Calculated properties

We ran PET-OMat-S (machine-learned potential) on LaSn2 [Fd-3m] and found that its elastic modulus C$_{11}$ is 39.43 GPa, its elastic modulus C$_{12}$ is 51.82 GPa and its elastic modulus C$_{44}$ is 5.63 GPa.
We ran LDA on PbZnHg2S4 [I-42m] (remark: doubtful: it includes the strain energy of another functional's geometry) and found that its mixing enthalpy with respect to I-42m PbHg$_3$S$_4$ and I-42m PbZn$_3$S$_4$ is -11.85 meV/atom.
When Y2Co2In [Immm] is calculated with PET-OMat-S (machine-learned potential) (remark: without LO-TO splitting), the highest Γ-point phonon frequency is 239 cm⁻¹.
We ran r²SCAN on orthorhombic La$_2$O$_4$SeTeY$_2$ [Amm2] (+2% biaxial (001) strain at constant perpendicular cell length) (remark: without LO-TO splitting) and found that its highest Γ-point phonon frequency is 553 cm⁻¹.
We ran GGA-PBEsol on LaAgAs [P-6m2] and found that its bulk modulus B is 84 GPa.
When CaCu4Tl [F-43m] is calculated with HSE, the DOS within ~0.2 eV of E$_F$ is 0.361 states/eV per atom, the G$_{VRH}$ is 33.09 GPa, the modulus of elasticity (Hill average) is 86.73 GPa, the elastic modulus C$_{11}$ is 113.1 GPa, the elastic modulus C$_{12}$ is 58.04 GPa and the elastic modulus C$_{44}$ is 37.42 GPa.
When tetragonal BGeLiO$_4$ [I-4] is calculated with r²SCAN, the ΔH$_f$ is -2.30 eV atom⁻¹.
We ran RPA@r2SCAN on tetragonal P$_2$TaV$_3$ [I4mm] and found that its ΔH$_f$ is -0.76 eV atom⁻¹.
When cubic AlCoMoW [F-43m] is calculated with HSE, the ΔH$_f$ is 0.05 eV atom⁻¹.
When trigonal diiron silicide [P-3m1] (+0.75% [0001]/[11-20] shear strain) is calculated with HSE (remark: doubtful), the energy relative to the unstrained structure is -0.628 meV/atom and the τ is -2.740 GPa.
We ran HSE on AgCdSn [I4mm] (remark: without LO-TO splitting) and found that its highest Γ-point phonon frequency is 111 cm⁻¹.
We ran evGW@r2SCAN on Ti2Pt2InBi [I-42d] and found that its calculated E$_{gap}$ is 1.05 eV.
We ran HSE on rhombohedral CaCd$_2$S$_4$Zn [R3m] (at the lattice parameters of CaCd$_2$ZnSe$_4$) and found that its calculated E$_{gap}$ is 2.14 eV.
We ran HSE on AlGe2Sb [I-42d] (-0.8% biaxial strain in the (001) plane) and found that its average volume per atom is 26.2 Å3/atom.
When triclinic Bi$_4$MgO$_8$ [P-1] is calculated with GGA-PBEsol, the directional harmonic mean hole mass ⟨1/m$_h$*⟩⁻¹ is 1.157 mₑ, the G$_{VRH}$ is 41.78 GPa, the modulus of elasticity (Hill average) is 108.0 GPa, the ν$_{VRH}$ is 0.293 and the aggregate compressional wave velocity V$_P$ is 4.133 km s⁻¹.
We ran GFN1-xTB (tight binding) on hexagonal-diamond germanium [P6$_3$/mmc] (under uniaxial strain of -1% in the [1-100] direction) and found that its lowest ω$_{opt}$(Γ) (< 0 if imaginary) is 48.66 cm⁻¹.